Computed values

crystal & space group & case & method & remark & result \\
\hline
bare Cu(111) & - & ordered monolayer of the alcohol C10H5F17O (R-OH → RO* + ½ H2, R = 1H,1H,2H,2H-perfluorodecyl), 3.04 molecules per nm², 1 per cell & rev-vdW-DF2 & this kind of calculation missed its lab check; such tilts were far too large & tilt of the tails from the surface normal 45 degrees \\
reaction Rh(MeCp)(chd)* → Rh(chd)* + (MeCp)* on Rh(111) precovered with 7.6 CO per nm² & - & 1.57 nm² cell, chd: 1,3-cyclohexadiene & harmonic transition-state theory on r2SCAN+rVV10//rev-vdW-DF2 & the same calculation in rev-vdW-DF2 missed its lab check on clean surfaces' barriers; the saddle is mainly another motion than the bond's breaking; the slab's lower magnetic state isn't used; may be too fast, as any rise to the separated fragments isn't counted & log10 of the forward rate constant in s⁻¹ (200 °C) 8.9; log10 of the forward rate constant in s⁻¹ (300 °C) 9.5; log10 of the forward rate constant in s⁻¹ (400 °C) 9.9 \\
bare Ir(111) surface & - & reaction Ru(EtCp)2 → Ru(EtCp)* + EtCp* (dissociative adsorption), periodic surface cell, 1.02 nm² & r2SCAN+rVV10 & this method missed its lab check on barriers; a higher saddle may lie on the way; crowded by its periodic images & transition-state energy (relative to the separated reactants) -0.89 eV; reverse barrier 2.46 eV \\
amorphous indium-zinc oxide (1:3 In:Zn) & - & Zn atom (bonded to 4 O at 1.89 to 2.07 Å), quenched sample no. 5, free of defects & LAK on r2SCAN geometries & such values missed their lab check; a learned potential made the glass; the sign means little, as η is near 1 & quadrupole coupling C_Q of ⁶⁷Zn 19.7 MHz \\
SiH$_3$CH$_3$/NiSi$_2$(111) (Si termination, PF$_3$ precoverage 1.7 nm⁻²) & - & cell cross-section 1.15 nm^2 & r2SCAN+rVV10//rev-vdW-DF2 & the same calculation in rev-vdW-DF2 missed its lab check on clean surfaces & adsorption energy (negative if bound) -0.31 eV; change in adsorption energy from the clean surface (positive if weaker) -0.04 eV \\
otherwise clean InAs(001)-β2(2×4) & - & reaction AsH3(g) + Cl* → AsH2* + HCl(g) (exchange with a surface group; the molecule's H atom bonds to the surface group's Cl atom, and the rest of the molecule stays on the surface) at a surface In atom at the trench's edge, a neighbouring As bears H, 2.96 nm² cell & HSE06-D3(BJ)//r2SCAN+rVV10 & not checked against measurements & adsorption energy before reaction (negative if bound) -0.82 eV; reaction energy (from the separated reactants to the separated products) 0.29 eV; reaction energy (from the separated reactants to the adsorbed products, before desorption) -0.23 eV; desorption energy of the gaseous product 0.52 eV \\
formation of HCO* and OH* from HCOOH* on molybdenum (110) precovered with PF$_3$ at an areal density of 3.6 × 10¹⁴ cm⁻² & - & cell cross-section 1.12 nm^2 & RPBE//rev-vdW-DF2 & not checked against measurements & reaction energy (each species adsorbed separately) -1.70 eV \\
NH$_3$-mediated Si–O bond hydrolysis in Si(OSiH$_3$)$_3$–OH (SiO$_2$ cluster model) in water & - & with 3 extra explicit water molecules and 1 M etchant, via an associative route other than the lowest route identified & PBE0-D3(BJ)/SMD//B3LYP-D4 & this method missed its lab check & Gibbs energy barrier at 25 °C (largest rise from the reactants or any minimum reached first) 67.7 kJ/mol \\
α-PdCl$_2$(110) & - & reaction Pd* + N2H4(g) → Pd(N2H4)* at a top Pd atom (originally bonded to 4 Cl), 1.55 nm^2 surface supercell & r2SCAN+rVV10 & not checked against measurements & reaction energy of the ligand's uptake -0.72 eV \\
amorphous gallium-zinc oxide (1:5 Ga:Zn) & - & O atom (bonded to 1 Ga and 3 Zn; 3.36 Å from the defect) at interstitial H (charge -1; as H on metal; nearest metals Zn at 1.6 Å, Ga at 2.6 Å, Zn at 2.7 Å, Zn at 3.0 Å and Ga at 3.0 Å) & HSE06 on r2SCAN geometries & such values missed their lab check; a learned potential made the glass; usually not the lowest form at this charge; includes a lasting rearrangement of the glass & quadrupole coupling C_Q of ¹⁷O 1.56 MHz \\
RhF$_6$ on the Si-terminated RhSi(011) surface (MnP type, axes b < a < c) with a precoverage of 12.6 H per nm² & - & cell cross-section 1.58 nm^2 & RPBE//rev-vdW-DF2 & the same calculation in rev-vdW-DF2 missed its lab check on clean surfaces; it may split as it lands & adsorption energy (negative if bound) -4.14 eV; change in adsorption energy from the clean surface (positive if weaker) 1.29 eV \\
amorphous 1:3:6 indium-gallium-zinc oxide & - & O atom (neighbours Ga at 1.90 Å (which has 4 O), Zn at 1.99 Å (4 O), Zn at 2.07 Å (4 O), Zn at 2.10 Å (4 O); 2.2 Å from the defect) at an O vacancy (charge +2; the missing O was bonded to 2 Ga and 1 Zn; nearest metals Ga at 2.0 Å, Zn at 2.5 Å, Zn at 3.1 Å, Ga at 3.2 Å and Zn at 3.4 Å) & LAK with a full core hole on r2SCAN geometries & such values missed their lab check; a learned potential made the glass; includes a lasting rearrangement of the glass & shift of the onset of the O K-edge absorption (relative to the same atom without the defect) 0.26 eV; shift of the centroid of the O K-edge absorption (relative to the same atom without the defect) -0.37 eV \\
the aqueous cleavage of the Si-O bond of Si(CH3)(OH)2-OSi(OH)3 (a cluster model of a low-k organosilicate) by HF with H3PO4 & - & 3 further explicit waters, etchant at 1 mol/L, its parts already together, associative path & ωB97M-V/SMD//B3LYP-D4 & this method missed its lab check & electronic energy of the reactant complex relative to the separated reactants -62.7 kJ/mol; electronic energy of the first transition state relative to the separated reactants (Si-F forms and H transfer) -17.8 kJ/mol; electronic energy of the intermediate relative to the separated reactants (adduct) -34.1 kJ/mol; electronic energy of the second transition state relative to the separated reactants (Si-O breaks and H transfer) -27.9 kJ/mol; electronic energy of the product complex relative to the separated reactants -66.6 kJ/mol \\
C on Ga's site with added H near the interface of SiO2 on the polar faces of GaN & - & 3.7 Å deep in GaN, interface 1, Ga-face (0001) GaN/SiO$_2$ & hybrid DFT (HSE06) & one site in one model; not checked against measurements & binding energy (positive if bound) relative to interstitial H 4.8 Å into the GaN (Fermi level at the CBM of GaN) 3.20 eV \\
monoclinic HfO$_2$ & - & defect pair of an aluminum dopant on a hafnium site and a titanium dopant on a hafnium site, charge 0, spin 1/2, about C1 symmetry, nucleus: Ti with 7 O at 1.89 to 2.31 Å, part of the defect, 2.24 Å from the atom with the most spin & r2SCAN on HSE06 geometries & not checked against measurements; a lower, rearranged state exists & quadrupole coupling eQVzz/h of ⁴⁷Ti 41.6 MHz \\
SiF$_2$(CH$_3$)$_2$ on Pt(111) & - & - & r2SCAN+rVV10//rev-vdW-DF2 & the same calculation in rev-vdW-DF2 missed its lab check & adsorption energy (negative if bound) -0.54 eV; formation energy (against CH4(g), SiH4(g), HF(g) and H2(g)) -3.01 eV \\
zinc-blende InP & F-43m & P on In's site next to Sn on In's site, in its lowest form at each charge & DFT (r2SCAN) & the pair may not be bound & transition level above valence band (+2/+1) 0.44 eV; pressure coefficient of the transition level's height above the valence band (+2/+1) -17 meV/GPa; pressure coefficient of the transition level's depth below the conduction band (+2/+1) 103 meV/GPa \\
zinc substituting for hafnium near the interface of amorphous HfO$_2$ on amorphous InGaZnO$_4$ & - & layer: amorphous HfO$_2$, distance from interface 2: 0.5 Å, bonded atoms: 8 O & hybrid DFT (HSE06) & one site in one model; a metastable level; involves a charge at which the stack's own anions bond to each other; not converged with the cell's size; this method missed its lab check & transition level above valence band of amorphous InGaZnO4 (0/-1) 1.90 eV; transition level below conduction band of amorphous InGaZnO4 (0/-1) 0.73 eV; transition level above valence band of amorphous HfO2 (0/-1) 1.38 eV; transition level below conduction band of amorphous HfO2 (0/-1) 4.17 eV \\
GaAs & - & defect pair of antisite arsenic on the gallium sublattice and a gallium vacancy, N↑ − N↓ equivalent to 0 μB at q = -1 and 1 μB at q = -2 & HISS & such barriers missed their lab check, and real ones can be far lower & classical capture barrier from the configuration-coordinate curves (electron capture at charge -1) 0.01 eV; Marcus capture barrier (electron capture at charge -1) 0.01 eV; Marcus capture barrier (hole capture at charge -2) 2.15 eV \\
HfZrO4 & Pc & N on O's site next to Y on Hf's site, polar orthorhombic phase, Hf and Zr in alternate (001) planes, charge +3, spin 1/2, on the O site with 2 Hf and 1 Zr at a mean 2.11 Å, about C1 symmetry, nucleus: N with 2 O at 1.33 to 1.35 Å, 2 Zr at 2.26 to 2.74 Å and 1 Y at 2.34 Å, part of the defect and with the most spin & hybrid DFT (HSE06) & - & net p spin on the atom (in its PAW sphere) 0.396 electrons \\
hydroxylated (111)-oriented slab of bixbyite In$_2$O$_3$ with 3.4 bridged OH groups per nm² & - & C atom (in C12H33HfN4; bonded to 3 H and C; one of 4 alike) of reacted Hf(NEtMe)4 (turned into C12H33HfN4 (with H from the slab, on O)), θ = 0.56 nm⁻² & HSE06 ΔSCF on r2SCAN+rVV10 geometries & its lab check passed, but had no case like this; other products may be lower & core-level C 1s binding energy (from the vacuum level of the adsorbate-free surface, calibrated to one measured line) 289.45 eV \\
Ti2CN & I41/amd & Cd on Ti's site, an ordered alloy & optB86b-vdW on r2SCAN geometries & not checked against measurements & solution energy (against bulk Cd and bulk Ti) 6.73 eV \\
gaseous ClO2 & - & name: chlorine dioxide & binary-encounter-Bethe (BEB) theory on G0W0 levels//ωB97X-D3(BJ) & not checked against measurements & total electron-impact ionization cross section at 100 eV 5.87 Å²; total electron-impact ionization cross section at 200 eV 5.03 Å²; total electron-impact ionization cross section at 500 eV 3.13 Å²; total electron-impact ionization cross section at 1000 eV 1.94 Å² \\
bilayer WSi$_2$N$_4$ in the parallel AbBcBbA BcCaCcB configuration & - & at 8 GPa vertical pressure, sites listed from the bottom up, capitals for anions & rev-vdW-DF2 & not checked against measurements & interlayer spacing between the facing atomic planes 2.578 Å; electrostatic potential step (vacuum above minus below) 367.3 mV; interlayer shear mode of rigid layers 26.8 cm-1; interlayer breathing mode of rigid layers 52.4 cm-1; mean electrostatic potential at the upper layer's atoms minus the lower's 358.4 mV \\
aqueous Si(OH)F2-GeH3 & - & before any attack on the bond shown by the dash & B3LYP-D4/C-PCM & - & Si-Ge distance (bond to the leaving group) 2.372 Å \\
the aqueous cleavage of the Si-O bond of Si(OH)3-OAl(OH)2(H2O) (a cluster model of a silicate of Al) by water (helped by H3PO4) & - & 3 further explicit waters, etchant at 1 mol/L, associative path & ωB97M-V/C-PCM//B3LYP-D4 & this method missed its lab check; the metal has fewer neighbors than in many solids, so may react far more easily than its film; the metal may hold too few waters; forms with a further bridge, which can be much lower, were left out & log10 of the Eyring rate per bond in s⁻¹ (25 °C, 1 mol/L of etchant) -2.7 \\
H interstitial in amorphous In-W-O (In:W = 14:1) & - & 156-atom supercell, sample 4, E$_F$ at the CBM, referenced to ½H$_2$ & hybrid DFT (HSE06) & a learned potential made the glass; not checked against measurements & formation energy at the most stable site (charge +1) -1.49 eV; formation energy at the most stable site (charge -1, counting only the hydride at -1) 0.85 eV \\
an O vacancy with 2 N in place of 2 O beside it near the interface of orthorhombic Hf0.5Zr0.5O2(100) on amorphous SiO2 & - & 0.7 Å into the orthorhombic Hf0.5Zr0.5O2 from interface 1 & DFT (r2SCAN) & one site in one model; a metastable level in HSE06; involves a charge at which two N have bonded as N2 or its anion; the defect moves or rebonds away from this site; includes a wider rearrangement of the stack; the same calculation in HSE06 missed its lab check & transition level above valence band of orthorhombic Hf0.5Zr0.5O2 (+5/+4) 0.60 eV; transition level above valence band of orthorhombic Hf0.5Zr0.5O2 (+3/+2) 2.73 eV; transition level above valence band of orthorhombic Hf0.5Zr0.5O2 (+2/+1) 3.16 eV \\
Mo$_3$Si & Pm-3n & vacancy-assisted gallium migration, occupying the Mo lattice site, associated with a missing Mo atom & PBEsol on r2SCAN geometries & the same calculation in r2SCAN missed its lab check; an upper bound & activation energy of diffusion at a fixed vacancy concentration 1.76 eV \\
Si-Si bond breaking in Si(OH)F-Si by OH⁻/N(CH$_3$)$_4$⁺ in water, edge site, ten-atom Si cage with H termination, (100)-face cluster model & - & with 3 extra water molecules treated explicitly, 1 mol L⁻¹ preassembled etchant, via an associative pathway & PBE0-D3(BJ)/SMD//B3LYP-D4 & this method missed its lab check & Gibbs energy barrier at 25 °C (largest rise from the reactants or any minimum reached first) 61.3 kJ/mol; log10 of the Eyring rate per bond in s⁻¹ (25 °C, 1 mol/L of preassociated etchant) 2.1 \\
nitrogen on the oxygen site near the Al$_2$O$_3$/Al$_{0.25}$Ga$_{0.75}$N(0001) interface & - & Ga-face (0001) Al$_{0.25}$Ga$_{0.75}$N against a-Al$_2$O$_3$, interface 1, 1.0 Å into the amorphous side, local environment 2 Al + 1 Ga & hybrid DFT (HSE06) & one site in one model; a metastable level; includes a wider rearrangement of the stack; not converged with the cell's size; this method missed its lab check & transition level above valence band of Al0.25Ga0.75N (+2/+1) 1.50 eV; transition level below conduction band of Al0.25Ga0.75N (+2/+1) 2.21 eV; transition level above valence band of amorphous Al2O3 (+2/+1) 1.81 eV; transition level below conduction band of amorphous Al2O3 (+2/+1) 3.62 eV \\
single W impurity atom in glassy SiOₓ with x = 1.5 & - & in charge state +2, E$_F$ = (E$_{VBM}$ + E$_{CBM}$)/2, averaged over the most favourable site per cell & PBEsol on r2SCAN geometries & not checked against measurements; the glass is a bond-switching model; the glass settled further in some cells & solution energy (against bulk W) 6.89 eV; solution energy (against a free W atom) -2.25 eV \\